DFT results

At the HISS level, a vacant O site with NH introduced, near the interface of amorphous Al<sub>2</sub>O<sub>3</sub> on amorphous InGaZnO<sub>4</sub> (1.5 Å into the amorphous InGaZnO4 from interface 1) (remark: one site in one model; shallow levels aren't counted; the passivant doesn't stay bonded at the defect; includes a wider rearrangement of the stack; a more oxidized form may be more stable) shows a stable charge state q at E<sub>F</sub> = E<sub>V</sub> (amorphous InGaZnO<sub>4</sub>) of 6 e.

At the HISS level, In_Hf near the a-HfO<sub>2</sub>/a-InGaZnO<sub>4</sub> interface (5.7 Å into the amorphous HfO2 from interface 1, at a site bonded to 7 O) (remark: one site in one model; shallow levels aren't counted) shows a stable charge state q at E<sub>F</sub> = E<sub>V</sub> (amorphous InGaZnO<sub>4</sub>) of 1 e and a thermodynamically stable charge state for E<sub>F</sub> at the a-InGaZnO<sub>4</sub> CBM of -1 e.